First-principles data

With r2SCAN+rVV10, we obtain for an isolated slab with 5 metal-atom layers built from bulk ferroelectric Pca21 Hf0.5Zr0.5O2 in the (111) orientation (polar axis c, Hf and Zr in alternate planes, with 4 × (O added as a peroxide) on each face per 45 Å² cell) (remark: not checked against measurements) an average nearest-neighbour bond length in cation plane 1 starting from the polarisation's positive face of 2.150 Å, an average nearest-neighbour bond length in cation plane 2 starting from the polarisation's positive face of 2.122 Å, an average nearest-neighbour bond length in cation plane 3 starting from the polarisation's positive face of 2.130 Å, an average nearest-neighbour bond length in cation plane 4 starting from the polarisation's positive face of 2.134 Å and an average nearest-neighbour bond length in cation plane 5 starting from the polarisation's positive face of 2.138 Å. Calculations on a surface O atom (bonded to Si, and to Si of the adsorbate; 0.4 Å below the adsorbate-free surface's top heavy atom) beside the adsorbed product of the step O-H* + SiPh(OMe)3 → O-Si(OMe)3* + C6H6 on amorphous SiO2 bearing 4.1 OH groups per square nanometer (coverage 0.69 per nm²) with r2SCAN on r2SCAN+rVV10 geometries (remark: one small patch, and a learned potential made the glass; the surface is metastable, as it has a lower form; the product may have lower forms) yield a ground-state Bader charge of O of -1.62 e and a Bader charge of O with the core hole (hole charge included) of -0.89 e. With transition-state theory on ωB97M-V//r2SCAN+rVV10, we obtain for the reaction Ru(PhEt)(Et-chd) → Ru(PhEt)* + Et-chd (Ru(PhEt)(Et-chd) = (1-ethyl-1,4-cyclohexadiene)(ethylbenzene)ruthenium) on hydroxylated monoclinic ZrO2 (-111) surface with a bridging OH density of 4.5 nm⁻² (1.33 nm² cell, gas at 10 Pa) (remark: r2SCAN+rVV10 missed its lab check on sticking probabilities; a lower path may exist; a structure isn't fully relaxed; with estimated vibrations) an Arrhenius activation energy referenced to the adsorbed state at 250 °C of 2.02 eV, a log10(k/s⁻¹) from the adsorbed state at 250 °C of -6.6, a log10(k_−1/s⁻¹) for the reverse step at 250 °C of 0.6 and a log10 γ (γ = reaction probability per collision) at 250 °C of -14.0. Calculations on the second transition state in the aqueous cleavage of the Ga-O bond of Ga(OH)2(H2O)-OSi(OH)3 (a cluster model of a silicate of Ga) by HCl (3 further explicit waters, etchant at 1 mol/L, its parts already together, a path on which the metal first binds the new group; at this point: H transfer) with ωB97M-V/SMD//B3LYP-D4 yield a Wiberg bond order (WBO) of the gallium–oxygen bond to the leaving group of 0.48, a net atomic charge of the gallium centre from intrinsic atomic orbitals of 1.23 e and an IAO charge on the leaving O of -0.91 e. Calculations on Sn in place of one Ni atom 3.8 Å below the Ni-terminated δ-Ni2Si(100) surface (axes b < a < c, Sn relaxes off the site) with rev-vdW-DF2 (remark: this method missed its lab check on pure metals; the clean slab may be magnetic; a host atom moved far off its site) yield a substitution energy (Sn taken from solid α-Sn, Ni returned to ferromagnetic solid Ni) of 2.43 eV. Calculations on the surface reaction RhF6* + AlH2* ⟶ RhF5* + AlH2F* on the Al/Rh-terminated RhAl(110) slab with optB88-vdW//rev-vdW-DF2 (remark: this method puts whole depositions too far uphill) yield a reaction energy for separately adsorbed reactants and products of -4.54 eV. Calculations on polar orthorhombic (Pca21) Hf0.5Zr0.5O2 with In on 6.25% of the cation sites and Ta on 6.25% of the cation sites (stress-free, one quasi-random Hf14Zr14In2Ta2O64 cell, single domain, axis 1 the long one and 3 along the polarization as counted from fluorite) with GGA-PBEsol (remark: not checked against measurements) yield a C11 of 357 GPa, a C22 of 379 GPa, a C33 of 368 GPa, a C23 of 128 GPa, a C13 of 108 GPa and a C12 of 143 GPa. With r2SCAN+rVV10, we obtain for a free-standing α-PbO2-type (Pbcn) GeO2(001) slab with 6 cation layers (indexed on a 4.3 × 5.3 × 4.8 Å cell, bare) (remark: not checked against measurements) a surface energy γ (mean of both faces) of 1.87 J m-2, an energy relative to bulk rutile (P42/mnm) of 545.9 meV per cation, a ΔE_bulk of the parent crystal vs. rutile (P42/mnm) of 99.7 meV per cation and an unsigned vacuum potential jump ΔV_vac between opposite faces of 0.00 eV. With transition-state theory with Eckart tunneling on PBE0-D3(BJ)//ωB97X-D3(BJ), we obtain for the gas-phase reaction MoO2Br2 + Si(OH)(CH3)(OSiH3)2 → MoO(OSi(CH3)(OSiH3)2)(OH)Br2 (second reactant: a molecular model of a silanol beside a methyl; surface modeled: a low-k organosilicate) (remark: not checked against measurements) a log₁₀ of the rate coefficient in cm³ molecule⁻¹ s⁻¹ at 100 °C in the high-pressure limit of -24.4, a log₁₀ of the rate coefficient in cm³ molecule⁻¹ s⁻¹ at 200 °C in the high-pressure limit of -23.1, a log₁₀ of the rate coefficient in cm³ molecule⁻¹ s⁻¹ at 300 °C in the high-pressure limit of -22.1 and a log₁₀ of the rate coefficient in cm³ molecule⁻¹ s⁻¹ at 400 °C in the high-pressure limit of -21.4. With optB88-vdW//rev-vdW-DF2, we obtain for C6H6 adlayer/MoSi2(10-11) (hexagonal phase, Si-terminated) (1.78 nm² cell) (remark: not checked against measurements) an average adsorption energy per adsorbate at a coverage of 3.9 nm⁻² (negative if bound) of -0.58 eV. With rev-vdW-DF2 with spin-orbit coupling, we obtain for a 4-monolayer MoSe2 film stacked AbA, CaC, BcB, CbC from bottom to top (sites lettered from the bottom, anions in capitals) (remark: not checked against measurements) a computed electronic band gap of 0.90 eV. With r2SCAN+rVV10, we obtain for one Rh adatom on Stone-Wales-defective free-standing graphene (at the transition state for passing through) (remark: the atom heals the defect) an out-of-plane distance from the center plane of the sheet of 0.69 Å, a Bader charge of Rh of 0.50 e, a Hirshfeld spin moment of Rh of 0.03 μB, a net spin moment of 1 μB, a closest Rh–C distance of 1.85 Å and a structural deformation energy of the sheet of 8.08 eV. Calculations on t-phase ZrO2 (P42/nmc) with 6.25% Er (cation-site basis) and 1.56% compensating O vacancies (O-site basis) (clamped to the polar phase's (001) plane at +2% biaxial strain, in its own lowest orientation, one quasi-random Zr30Er2O63 cell) with r2SCAN+rVV10 (remark: not checked against measurements; the tetragonal cell is distorted, and is tetragonal only on average) yield a tr(ε∞)/3 of 4.85. Calculations on an extra Pd atom adsorbed on the terminating Pd/Si layer of Fe2P-type Pd2Si(10-10) (ideal cut, lowest-energy termination) with r²SCAN (remark: not checked against measurements; the crystal distorts easily, so it may depend on the cell) yield a ΔEf^eff vs. stoichiometric bulk at 300 °C of 0.28 eV. With harmonic transition-state theory on optB88-vdW//rev-vdW-DF2, we obtain for *RhCl2 + *H → *RhCl + *HCl on Rh(111) (remark: the same calculation in rev-vdW-DF2 missed its lab check on barriers; only an estimate, as no saddle converged) a log10 of the forward rate constant in site⁻¹ s⁻¹ at 200 °C and unit coverages of -3.4, a log10 of the forward rate constant in site⁻¹ s⁻¹ at 300 °C and unit coverages of -0.3, a log10 of the forward rate constant in site⁻¹ s⁻¹ at 400 °C and unit coverages of 1.9 and a log10 of the site-normalized backward rate constant in s⁻¹ at unit coverages, 300 °C of 12.1. With B3LYP-D4/C-PCM, we obtain for the third transition state in the aqueous cleavage of the Si-O bond of SiF3-OB(OH)3⁻ (a cluster model of borosilicate glass) by F⁻ (3 further explicit waters, etchant at 1 mol/L, associative path; at this point: 2 H transfers) (remark: continuum solvation is poor at so high a charge) a Si-O bond distance (bond to the leaving group) of 1.759 Å and an abs(ν_imag) of 933 1/cm. With r²SCAN, we obtain for an O atom (bonded to 4 Zn; 2.45 Å from the defect) at an O vacancy holding two H (charge 0; as two H on metals; the missing O was bonded to 1 In and 3 Zn; nearest metals Zn at 2.0 Å, Zn at 2.1 Å, In at 2.4 Å, Zn at 2.6 Å and Zn at 2.6 Å) in amorphous ternary oxide containing indium and zinc in a mole ratio of 1 to 5 (remark: not checked against measurements; a learned potential made the glass; with the core hole its sign may differ) an initial-state oxygen 1s core-electron binding energy minus its mean value in the film without defects of 0.11 eV and an initial-state oxygen 1s core-electron binding energy minus that of the same atom without the defect of -0.26 eV. Calculations on the gas-phase dissociative ionization e⁻ + SnH2Et2 → SnHEt2 + H⁺ + 2 e⁻ with CCSD(T)//ωB97X-D3(BJ) (remark: not checked against measurements) yield a thermochemical threshold at 0 K of 16.84 eV. Calculations on the transition-state structure for vapor-phase formation of H2 and Si(OSiH3)3(OCH2CH3) from CH3CH2OH and SiH(OSiH3)3 (singlet path; second reactant: a molecular model of a hydride; surface modeled: silica) with ωB97X-D3(BJ) yield a r_Si–O (forming bond) of 1.79 Å and a Si–O Mayer bond order (forming bond) of 0.77. With a collision-limit estimate on ωB97M-V//PBE0-D3(BJ), we obtain for the gas-phase reaction Ge(tfac)2 → Ge(tfac) + tfac (tfac: trifluoroacetylacetonato) (remark: not checked against measurements) a log10 of an upper bound on the high-pressure rate constant in s⁻¹ at 200 °C of -16.3, a log10 of an upper bound on the high-pressure rate constant in s⁻¹ at 300 °C of -9.8 and a log10 of an upper bound on the high-pressure rate constant in s⁻¹ at 400 °C of -5.1. Calculations on Al-doped polar orthorhombic (Pca2_1) Hf0.5Zr0.5O2 with Al on 6.25% of cation sites, compensating vacancies on 1.56% and uncompensated vacancies on 3.12% of the O sites (stress-free, one quasi-random Hf15Zr15Al2O61 cell, single domain, axis 1 the long one and 3 along the polarization as counted from fluorite) with r2SCAN+rVV10 (remark: not checked against measurements) yield a piezoelectric tensor component e33 of -1.55 C m⁻², a piezoelectric tensor component e31 of -1.72 C m⁻², a piezoelectric tensor component e32 of -1.24 C m⁻², a piezoelectric tensor component e15 of -0.32 C m⁻² and a piezoelectric tensor component e24 of 0.81 C m⁻². Calculations on dissociation of surface-bound cyclo[CH2CH2CH2CHCH] into cyclo[CH2CH2CHCHCH]* and H* on Mo5Si3(110) terminated by Si with rev-vdW-DF2 (remark: this method missed its lab check) yield an activation energy from the adsorbed reactant of 0.90 eV and a transition-state level on the energy profile, with the gas-phase reactant as zero of -0.65 eV. With r²SCAN, we obtain for the (21-31) twin boundary in hcp Os (remark: not checked against measurements) a W_sep (to plain, relaxed crystal faces) of 6.08 J m-2 and a bulk cleavage energy on the grain boundary planes of 8.42 J m-2. With r2SCAN+rVV10, we obtain for Zr(NMe2)4 adsorbed on bare Ru(0001) (coverage 0.99 per nm², intact) (remark: this method missed its lab check) an adsorbate binding energy Eb (more negative = stronger binding) of -4.10 eV.